At the r²SCAN level, an In atom (bonded to 5 O; to 6 O without the defect; 2.58 Å from the defect) at an O vacancy holding one H (charge +1; as H on metal; the missing O was bonded to 2 In, 1 Ga and 1 Zn; nearest metals Ga at 1.6 Å, Zn at 2.0 Å, In at 2.2 Å, In at 2.6 Å and Zn at 3.3 Å) in amorphous InGaZnO4 quenched at 3 K/ps (remark: not checked against measurements; a learned potential made the glass; without the cell's charged background, about 0.2 eV higher per unit of positive charge; with the core hole its sign may differ) shows an initial-state contribution to the In 1s binding energy shift from the average over In atoms in the defect-free film of 0.43 eV and an initial-state In 1s core-level binding energy shift relative to the same atom in the defect-free structure of 0.27 eV.